Computed values

Si (Fd-3m), relaxed [100] tensile loading at a fixed hydrostatic pressure of 4 GPa, with the pressurized crystal as the stress and strain reference / PBEsol / σ$_{true}$ (tension, ε = 1%): 1.25 GPa / σ$_{true}$ (tension, ε = 2.5%): 3.21 GPa / σ$_{true}$ (tension, ε = 5%): 6.62 GPa / σ$_{true}$ (tension, ε = 7.5%): 10.2 GPa / σ$_{true}$ (tension, ε = 10%): 13.7 GPa / σ$_{true}$ (tension, ε = 12.5%): 17.2 GPa
a-InGaZnO (In:Ga:Zn = 1:1:2), O atom (bonded to 1 In and 3 Zn; 2.55 Å from the defect) at an O vacancy holding two H (charge 0; as two H on metals; the missing O was bonded to 2 In and 2 Zn; nearest metals Zn at 2.1 Å, Zn at 2.2 Å, In at 2.2 Å, In at 2.5 Å and Zn at 3.5 Å) / LAK on r²SCAN geometries (remark: such values missed their lab check; a learned potential made the glass) / oxygen-17 quadrupolar coupling C_Q: 0.73 MHz
electron-impact dissociative attachment of HNiPr$_2$ gas forming NiPr$_2$ and H⁻, parent molecule: diisopropylamine / PBE0-D3(BJ)//ωB97X-D3(BJ) (remark: not checked against measurements) / reaction threshold energy from thermochemistry at 0 K: 3.23 eV
Hf$_{0.5}$Zr$_{0.5}$O$_2$:(In,Ta) in the polar Pca2₁ phase, on 3.12% and 3.12% of cation sites respectively, stress-free, one SQS (Hf$_{15}$Zr$_{15}$InTaO$_{64}$), homogeneous switching, polar layers become spacers and spacers become polar / r2SCAN (remark: the same calculation in r2SCAN+rVV10 missed its lab check; another path to the same state is lower; real films switch at far lower fields) / E$_c$,int from the path's maximum slope, forward direction: 12.5 MV/cm / intrinsic coercive field for backward switching, from the steepest slope of the energy path: 12.0 MV/cm
GaEt3 adsorbed on hydroxylated α-Al2O3(0001), with 15.3 bridging OH per nm², coverage 0.73 per nm², intact / r²SCAN+rVV10 / distortion energy of the surface on adsorption: 0.21 eV / ΔE$_{def}$ of the adsorbate: 0.59 eV / ΔE$_{int}$ of the deformed adsorbate and slab: -2.09 eV / non-local dispersion part of the adsorption energy: -0.59 eV
am-In$_2$O$_3$, O atom (neighbours In at 2.16 Å (which has 5 O), In at 2.19 Å (5 O), In at 2.24 Å (5 O); 2.52 Å from the defect) at an O vacancy holding one H (charge -1; as H on metal; the missing O was bonded to 3 In; nearest metals In at 1.4 Å, In at 1.9 Å, In at 2.3 Å, In at 3.1 Å and In at 3.8 Å) / HSE06 on r²SCAN geometries (remark: such values missed their lab check; a learned potential made the glass; metals trap two of the electrons, and in HSE06 such forms are almost never as stable as charge +1) / oxygen-17 quadrupolar coupling C_Q: 4.60 MHz / η (EFG): 0.62
(001)-oriented monoclinic HfO$_2$ after surface hydroxylation (7.6 × 10¹⁴ OH/cm² in bridging sites), Hf atom (in C6H16HfN2; bonded to 2 N, and to 3 O of the surface) of the adsorbed product of the step O-H* + O-Hf(NEtMe)3* → (O)2Hf(NEtMe)2* + HNEtMe (earlier: Hf(NEtMe)4 binds at O-H and loses NEtMe as HNEtMe), adsorbate coverage of 0.95 per nm² / PBEsol ΔSCF on r²SCAN+rVV10 geometries (remark: not checked against measurements; the product may have lower forms; less sure for a transition metal in a compound) / Hf 4f7/2 XPS chemical shift vs. Hf bonded to 4 N in TEMAHf vapor: 0.66 eV
gaseous In(mmp)3, mmp: 1-methoxy-2-methyl-2-propoxo / PBE0-D3(BJ) / shortest In-O distance, centre to ligand: 2.019 Å / longest In-O bond length, centre to ligand: 2.504 Å / intrinsic atomic orbital charge on the central In: 1.23 e / net Bader charge on the In center: 1.96 e
pair of neutral C and Ar atoms in vacuum, lowest-lying electronic state obtained / scalar-relativistic r²SCAN / highest occupied orbital eigenvalue ε$_H$ at 0.35 Å: -4.13 eV / highest occupied orbital eigenvalue ε$_H$ at 0.4 Å: -4.13 eV / highest occupied orbital eigenvalue ε$_H$ at 0.45 Å: -4.04 eV / highest occupied orbital eigenvalue ε$_H$ at 0.5 Å: -3.92 eV / highest occupied orbital eigenvalue ε$_H$ at 0.6 Å: -3.48 eV / highest occupied orbital eigenvalue ε$_H$ at 0.7 Å: -5.30 eV
amorphous HfSiO4, reaction Hf-O + H2O → Hf-OH + H-O of one molecule with one Hf-O bond, at one 1.98 Å bond picked as typical, with the attacked Hf bonded to 6 O, and the leaving O to 1 Si and 1 Hf at an angle of 134° to the bond / rev-vdW-DF2 on r²SCAN+rVV10 geometries (remark: not checked against measurements; a learned potential made the glass; other bonds change too; the search is unsure in glasses with a metal) / relative energy ΔE of the reactant complex (free gas + empty glass = 0): -1.07 eV
amorphous InGaZnO4 of low density (5.24 g/cm³), Ga atom (bonded to 4 O at 1.82 to 1.86 Å), defect-free, quenched sample 4 / HSE06 on r²SCAN geometries (remark: such values missed their lab check; a learned potential made the glass) / C_Q(⁷¹Ga): 17.5 MHz
B3 AlP, Al-site Na (NaAl) / HSE06 / highest stable charge state: 1 e / q$_{min}$ (lowest stable charge state): -2 e
amorphous In-Zn oxide (In:Zn = 1:2), O atom (neighbours Zn at 1.90 Å (which has 4 O), In at 2.06 Å (5 O), In at 2.10 Å (5 O); H at 2.24 Å; 2.24 Å from the defect) at interstitial H (charge 0; as H on metal; nearest metals Zn at 2.2 Å, In at 2.5 Å, In at 2.6 Å, In at 2.9 Å and Zn at 3.0 Å) / HSE06 on r²SCAN geometries (remark: a learned potential made the glass; the structure isn't a minimum in HSE06; this form is never the stable one in HSE06) / s contribution to the local spin moment in the PAW sphere: 0.007 electrons / p-orbital spin population in the atom's PAW sphere: 0.068 electrons
Si(OEt)4 adsorbed on TiN(111), with a full layer of O in the places of the next N, and H on one O in three, molecular adsorption, coverage 0.62 nm⁻² / r²SCAN+rVV10 (remark: an idealized termination) / distortion energy of the surface on adsorption: 0.13 eV / ΔE$_{def}$ of the adsorbate: 0.16 eV / ΔE$_{int}$ of the deformed adsorbate and slab: -1.57 eV / non-local dispersion part of the adsorption energy: -0.74 eV
glassy Na$_2$Si$_2$O$_5$ / r²SCAN on r²SCAN+rVV10 cells (remark: a learned potential made the glass) / calculated band gap measured between the tail-state edges: 4.28 eV
gas-phase dissociative ionization e⁻ + HfCp(OMe)3 → Hf(OMe)3 + Cp⁺ + 2 e⁻ / B2GP-PLYP-D3(BJ)//ωB97X-D3(BJ) (remark: not checked against measurements) / reaction threshold energy from thermochemistry at 0 K: 12.47 eV